{"compound": "orthorhombic CaCdCu4O6", "space_group": "Pmm2", "system": "(001) in-plane biaxial strain of -0.5%", "method": "DFT (r2SCAN)", "cell length a [angstrom]": 4.012, "lattice constant b [angstrom]": 10.06, "lattice parameter c [angstrom]": 3.565, "ρ_calc [g/cc]": 5.804, "nearest-neighbor distance averaged over all atoms [angstrom]": 1.940, "smallest first-neighbour distance of oxygen [angstrom]": 1.867}
{"compound": "tetragonal UCo2Ge2", "space_group": "I4/mmm", "system": "(001) in-plane biaxial strain of +2.4%", "method": "DFT (r2SCAN)", "net spin moment [μB per atom]": 0.8}
{"compound": "Zr4SnC2Sb", "space_group": "P-6m2", "system": "at 9 GPa", "method": "AM05", "density of states within about 0.2 eV of the Fermi energy [states/eV per atom]": 0.447}
{"compound": "LN-type ZnSnO3", "system": "uniaxial [1-100] strain of +3.6%, laterally clamped", "method": "SCAN+rVV10", "computed smallest direct gap [eV]": 1.620, "lab value": "unstrained ZnSnO3 (R3c): band gap 3.4 eV"}
{"compound": "LiNbIrTl", "space_group": "F-43m", "method": "PET-OMAD-S (machine-learned potential)", "Voigt–Reuss–Hill shear modulus [GPa]": 44.65, "E_VRH [GPa]": 122.4, "C11 [GPa]": 187.7, "C12 [GPa]": 142.4, "C44 [GPa]": 70.19, "νH": 0.370}
{"compound": "hexagonal GeAt2", "space_group": "P63mc", "system": "cell parameters taken from SnAt2", "method": "hybrid DFT (HSE06)", "computed E_gap [eV]": 1.9}
{"compound": "orthorhombic LaPd4Zn", "space_group": "Cmmm", "method": "DFT (r2SCAN)", "density of states within about 0.2 eV of the Fermi energy [states/eV per atom]": 0.329}
{"compound": "tetragonal La2RhPdB2N2", "space_group": "P-4m2", "method": "DFT (PBEsol)", "remark": "doubtful: it relaxed to a cell whose proportions differ from the given one's by over 8%", "density of states within about 0.4 eV of the Fermi energy [states/eV per atom]": 0.305}
{"compound": "trigonal V2Ta4C3N3", "space_group": "P3m1", "system": "cell parameters taken from V2W4C3N3", "method": "DFT (r2SCAN)", "density of states within about 0.4 eV of the Fermi energy [states/eV per atom]": 0.529, "Voigt–Reuss–Hill shear modulus [GPa]": 213.8, "E_VRH [GPa]": 544.1, "C11 [GPa]": 690.5, "C12 [GPa]": 276.2, "C13 [GPa]": 185.7}
{"compound": "cubic Ni7Mg", "space_group": "Fm-3m", "method": "TM", "formation energy per atom [eV atom⁻¹]": 0.0}
{"compound": "hexagonal LuPo", "space_group": "P63/mmc", "method": "DFT (PBEsol)", "C33 [GPa]": 94.57, "C44 [GPa]": 32.56, "νH": 0.298, "aggregate compressional wave velocity VP [km s⁻¹]": 2.924, "S-wave velocity of the polycrystalline material [km s⁻¹]": 1.570, "elastic Debye temperature θD [K]": 169.4}
{"compound": "tetragonal TaNTe", "space_group": "P4/nmm", "method": "DFT-LDA", "formation energy per atom [eV atom⁻¹]": -0.8}